Calculated properties

1. Sb3InS3Se3 (R3m): r2SCAN+D4 (remark: doubtful: it includes the strain energy of another functional's geometry) formation energy -0.38 eV per atom
2. Ni6ErGe4Si2 (#191): PBE formation energy -0.45 eV per atom
3. ordered FeS$_{0.5}$Se$_{0.5}$ (P4mm): rev-vdW-DF2 formation energy -0.46 eV per atom
4. Zr2HfCN2 (P3m1): PBEsol (remark: doubtful: it includes the strain energy of another functional's geometry) formation energy -1.66 eV per atom
5. BaVSe3 (P63/mmc), spins ferromagnetic: PBE (remark: doubtful: it includes the strain energy of another functional's geometry) formation energy -1.18 eV per atom
6. In$_{3}$PSb$_{2}$ (Imm2): LDA formation energy -0.12 eV per atom
7. Cd2SeTe (R-3m): r2SCAN (remark: doubtful: it includes the strain energy of another functional's geometry) formation energy -0.49 eV per atom
8. AuSn$_{8}$Sb (C222): PBEsol formation energy -0.01 eV per atom